H_i defect in amorphous In-Ga-Zn oxide, cation ratio In:Ga:Zn = 1:1:4 (q = -1, O–H group with O–Zn = 1.96, 1.99 Å, O–In = 2.21 Å, H···O = 1.72 Å to the next O) was studied in DFT-r2SCAN (remark: a learned potential made the glass; this method's wavenumbers just missed their lab check), where its harmonic O-H stretching frequency equals 3373 1/cm, its O–H bond distance equals 0.979 Å and its q_Bader(H) equals 0.61 e.

Within DFT-r2SCAN, amorphous gallium zinc oxide (Ga:Zn = 5:1 in atomic ratio) with interstitial hydrogen (in charge state -1, bonded as H–O(Ga)(Zn)2 with O–Ga 1.99 Å and O–Zn 2.07, 2.16 Å, next O 2.38 Å from H) (remark: a learned potential made the glass; this method's wavenumbers just missed their lab check) is found to have a harmonic O-H stretching frequency of 3617 1/cm, an O–H bond distance of 0.973 Å and a q_Bader(H) of 0.60 e.

interstitial H in amorphous In-Ga-Zn oxide (In:Ga:Zn = 3:1:2) (charge +1, as a hydroxyl whose O is bonded to Zn at 2.14 Å, In at 2.15 Å, In at 2.56 Å, with the next O 1.79 Å from H) was studied in DFT-r2SCAN (remark: a learned potential made the glass; this method's wavenumbers just missed their lab check), where its harmonic O-H stretching frequency equals 3448 1/cm, its O–H bond distance equals 0.979 Å and its q_Bader(H) equals 0.59 e.

Within DFT-r2SCAN, amorphous indium zinc oxide (In:Zn = 1:5 in atomic ratio) with interstitial hydrogen (q = +1, O–H group with O–Zn = 1.97, 2.01, 2.02 Å and H···O = 1.47 Å to the next O) (remark: a learned potential made the glass; this method's wavenumbers just missed their lab check) is found to have a harmonic O-H stretching frequency of 2433 1/cm, an O–H bond distance of 1.032 Å and a q_Bader(H) of 0.62 e.

H_i defect in amorphous In-Ga-Zn oxide, cation ratio In:Ga:Zn = 5:1:3 (in charge state +1, bonded as H–O(Zn)(In)2 with O–Zn 1.96 Å and O–In 2.20, 2.63 Å, next O 1.74 Å from H) was studied in DFT-r2SCAN (remark: a learned potential made the glass; this method's wavenumbers just missed their lab check), where its harmonic O-H stretching frequency equals 3104 1/cm, its O–H bond distance equals 0.997 Å and its q_Bader(H) equals 0.62 e.

H_i defect in amorphous In-Ga-Zn oxide, cation ratio In:Ga:Zn = 2:3:1 (hydroxyl form, q = -1, O bound to Zn/In at 1.88/2.11 Å, next-closest O to H 1.84 Å away) was studied in DFT-r2SCAN (remark: a learned potential made the glass; this method's wavenumbers just missed their lab check), where its harmonic O-H stretching frequency equals 3434 1/cm, its O–H bond distance equals 0.980 Å and its q_Bader(H) equals 0.61 e.

amorphous gallium zinc oxide (Ga:Zn = 2:1 in atomic ratio) with interstitial hydrogen (in charge state +1, bonded as H–O(Ga)(Zn)2 with O–Ga 1.93 Å and O–Zn 2.08, 2.16 Å, next O 2.12 Å from H) was studied in DFT-r2SCAN (remark: a learned potential made the glass; this method's wavenumbers just missed their lab check), where its harmonic O-H stretching frequency equals 3608 1/cm, its O–H bond distance equals 0.973 Å and its q_Bader(H) equals 0.59 e.

amorphous indium gallium oxide (In:Ga = 1:1 in atomic ratio) with interstitial hydrogen (charge +1, H bonded to an O whose In neighbours lie at 2.07 and 2.18 Å, next O at 1.78 Å from the H) was studied in DFT-r2SCAN (remark: a learned potential made the glass; this method's wavenumbers just missed their lab check), where its harmonic O-H stretching frequency equals 3386 1/cm, its O–H bond distance equals 0.981 Å and its q_Bader(H) equals 0.61 e.

Within DFT-r2SCAN, H_i defect in amorphous In-Ga-Zn oxide, cation ratio In:Ga:Zn = 1:3:6 (q = +1, O–H group with O–Zn = 2.04, 2.09 Å, O–In = 2.15 Å, H···O = 1.52 Å to the next O) (remark: a learned potential made the glass; this method's wavenumbers just missed their lab check) is found to have a harmonic O-H stretching frequency of 2503 1/cm, an O–H bond distance of 1.028 Å and a q_Bader(H) of 0.64 e.

H_i defect in amorphous In-Ga-Zn oxide, cation ratio In:Ga:Zn = 2:2:1 (charge: -1, species: hydroxyl, metal neighbors of O: In 2.22 Å, Ga 2.26 Å, In 2.35 Å, H to next O: 2.04 Å) was studied in DFT-r2SCAN (remark: a learned potential made the glass; this method's wavenumbers just missed their lab check), where its harmonic O-H stretching frequency equals 3637 1/cm, its O–H bond distance equals 0.971 Å and its q_Bader(H) equals 0.59 e.

H_i in amorphous InGaZnO₄ generated with a cooling rate of 270 K/ps (in charge state +1, bonded as H–O(Zn)(In)2 with O–Zn 2.09 Å and O–In 2.28, 2.52 Å, next O 1.92 Å from H) was studied in DFT-r2SCAN (remark: a learned potential made the glass; this method's wavenumbers just missed their lab check), where its harmonic O-H stretching frequency equals 3516 1/cm, its O–H bond distance equals 0.977 Å and its q_Bader(H) equals 0.59 e.

Within DFT-r2SCAN, interstitial H in amorphous In-Ga-Zn oxide (In:Ga:Zn = 2:1:2) (charge +1, as a hydroxyl whose O is bonded to Zn at 1.92 Å, In at 2.18 Å, with the next O 1.77 Å from H) (remark: a learned potential made the glass; this method's wavenumbers just missed their lab check) is found to have a harmonic O-H stretching frequency of 3226 1/cm, an O–H bond distance of 0.990 Å and a q_Bader(H) of 0.60 e.

Within DFT-r2SCAN, H_i defect in amorphous In-Ga-Zn oxide, cation ratio In:Ga:Zn = 2:1:3 (q = -1, O–H group with O–Zn = 1.96, 1.98 Å, O–In = 2.39 Å, H···O = 1.88 Å to the next O) (remark: a learned potential made the glass; this method's wavenumbers just missed their lab check) is found to have a harmonic O-H stretching frequency of 3410 1/cm, an O–H bond distance of 0.979 Å and a q_Bader(H) of 0.60 e.

H_i defect in amorphous In-Ga-Zn oxide, cation ratio In:Ga:Zn = 1:4:1 (hydrogen forming a hydroxyl on oxygen bound to Zn, Ga and In at 1.96, 2.12 and 2.52 Å, closest other O 2.34 Å from H, charge state -1) was studied in DFT-r2SCAN (remark: a learned potential made the glass; this method's wavenumbers just missed their lab check), where its harmonic O-H stretching frequency equals 3772 1/cm, its O–H bond distance equals 0.961 Å and its q_Bader(H) equals 0.53 e.

H_i defect in amorphous In-Ga-Zn oxide, cation ratio In:Ga:Zn = 3:1:1 (charge -1, H bonded to an O whose In neighbours lie at 2.25 and 2.37 Å, next O at 2.77 Å from the H) was studied in DFT-r2SCAN (remark: a learned potential made the glass; this method's wavenumbers just missed their lab check), where its harmonic O-H stretching frequency equals 3701 1/cm, its O–H bond distance equals 0.968 Å and its q_Bader(H) equals 0.54 e.

amorphous indium gallium oxide (In:Ga = 2:1 in atomic ratio) with interstitial hydrogen (in charge state -1, bonded as H–O(Ga)(In)2 with O–Ga 1.94 Å and O–In 2.33, 2.62 Å, next O 1.49 Å from H) was studied in DFT-r2SCAN (remark: a learned potential made the glass; this method's wavenumbers just missed their lab check), where its harmonic O-H stretching frequency equals 2724 1/cm, its O–H bond distance equals 1.012 Å and its q_Bader(H) equals 0.62 e.

Within DFT-r2SCAN, amorphous gallium zinc oxide (Ga:Zn = 1:5 in atomic ratio) with interstitial hydrogen (q = +1, O–H group with O–Zn = 2.06, 2.14 Å, O–Ga = 2.15 Å, H···O = 2.86 Å to the next O) (remark: a learned potential made the glass; this method's wavenumbers just missed their lab check) is found to have a harmonic O-H stretching frequency of 3696 1/cm, an O–H bond distance of 0.970 Å and a q_Bader(H) of 0.57 e.

H_i defect in amorphous In-Ga-Zn oxide, cation ratio In:Ga:Zn = 1:1:2 (hydroxyl form, q = +1, O bound to Ga/In at 1.90/2.31 Å, next-closest O to H 1.82 Å away) was studied in DFT-r2SCAN (remark: a learned potential made the glass; this method's wavenumbers just missed their lab check), where its harmonic O-H stretching frequency equals 3292 1/cm, its O–H bond distance equals 0.989 Å and its q_Bader(H) equals 0.62 e.

Within DFT-r2SCAN, amorphous indium gallium oxide (In:Ga = 1:2 in atomic ratio) with interstitial hydrogen (charge +1, H bonded to an O whose In neighbours lie at 2.10 and 2.19 Å, next O at 1.82 Å from the H) (remark: a learned potential made the glass; this method's wavenumbers just missed their lab check) is found to have a harmonic O-H stretching frequency of 3386 1/cm, an O–H bond distance of 0.982 Å and a q_Bader(H) of 0.60 e.

Within DFT-r2SCAN, amorphous indium zinc oxide (In:Zn = 1:2 in atomic ratio) with interstitial hydrogen (q = -1, O–H group with O–Zn = 2.03, 2.05 Å, O–In = 2.25 Å, H···O = 1.79 Å to the next O) (remark: a learned potential made the glass; this method's wavenumbers just missed their lab check) is found to have a harmonic O-H stretching frequency of 3197 1/cm, an O–H bond distance of 0.992 Å and a q_Bader(H) of 0.62 e.

amorphous gallium zinc oxide (Ga:Zn = 1:2 in atomic ratio) with interstitial hydrogen (hydroxyl form, q = +1, O bound to Ga/Zn at 1.91/2.02 Å, next-closest O to H 1.89 Å away) was studied in DFT-r2SCAN (remark: a learned potential made the glass; this method's wavenumbers just missed their lab check), where its harmonic O-H stretching frequency equals 3361 1/cm, its O–H bond distance equals 0.984 Å and its q_Bader(H) equals 0.61 e.

interstitial H in amorphous In-Ga-Zn oxide (In:Ga:Zn = 1:3:2) (charge -1, as a hydroxyl whose O is bonded to Ga at 1.94 Å, Zn at 2.00 Å, with the next O 2.81 Å from H) was studied in DFT-r2SCAN (remark: a learned potential made the glass; this method's wavenumbers just missed their lab check), where its harmonic O-H stretching frequency equals 3700 1/cm, its O–H bond distance equals 0.969 Å and its q_Bader(H) equals 0.58 e.

amorphous indium zinc oxide (In:Zn = 2:1 in atomic ratio) with interstitial hydrogen (in charge state -1, bonded as H–O(Zn)(In)2 with O–Zn 2.12 Å and O–In 2.17, 2.30 Å, next O 1.96 Å from H) was studied in DFT-r2SCAN (remark: a learned potential made the glass; this method's wavenumbers just missed their lab check), where its harmonic O-H stretching frequency equals 3478 1/cm, its O–H bond distance equals 0.979 Å and its q_Bader(H) equals 0.60 e.

interstitial H in amorphous In-Zn oxide (In:Zn = 1:1) (charge +1, as a hydroxyl whose O is bonded to Zn at 1.90 Å, Zn at 2.03 Å, In at 2.35 Å, with the next O 1.71 Å from H) was studied in DFT-r2SCAN (remark: a learned potential made the glass; this method's wavenumbers just missed their lab check), where its harmonic O-H stretching frequency equals 2985 1/cm, its O–H bond distance equals 1.002 Å and its q_Bader(H) equals 0.63 e.